Crystal & Symmetry & Case & Functional & Remark & Engineering strain corresponding to the ideal tensile strength [%] \\
\hline
zirconia (ZrO2) & No. 14 & baddeleyite, a < b < c, β = 99°, uniaxial tensile stress along [100] & RPBE & not checked against measurements; the functionals may not fail in the same way; the crystal gives way abruptly & 6.2 \\